{"compound": "BH3* → BH2* + H* on Mo(110) precovered with 8.0 O/nm²", "system": "lateral cell area: 1.12 nm²", "method": "r2SCAN+rVV10//rev-vdW-DF2", "remark": "the same calculation in rev-vdW-DF2 missed its lab check on clean surfaces' barriers", "reverse reaction barrier with respect to separately adsorbed products [eV]": 0.48, "change in apparent activation energy relative to the clean surface, both measured from the gas phase [eV]": 0.83}